DFT results

Compound; Symmetry; Case; Method; Remark; Result
C; Fd-3m; Mg on C's site next to a vacancy of C, charge -1, spin 3/2, about C2h symmetry, nucleus: C with 4 C at 1.53 to 1.55 Å, 2.41 Å from the atom with the most spin, mean of 4 alike, the higher in isotropic coupling's size of 2 such; r2SCAN on HSE06 geometries; "the ground state is unsure; in a test radical the isotropic part was over 25% off the all-electron value"; "isotropic HFCC for ¹³C 7.77 MHz; b(¹³C) (where A∥ = a + 2b) 1.25 MHz"
4H-SiC; P6_3mc, hexagonal; Pt substituting for Si, 4H polytype, charge -2, spin 1, on the hexagonal site of Si, about C3v symmetry, nucleus: C with 3 Si at 1.80 to 1.81 Å and 1 Pt at 2.13 Å, 2.13 Å from the atom with the most spin; PBEsol on HSE06 geometries; "the ground state is unsure; a mean over unlike nuclei or directions"; "isotropic HFCC for ¹³C -3.06 MHz; b(¹³C) (where A∥ = a + 2b) -0.13 MHz; Voronoi spin population of the atom 0.053 electrons"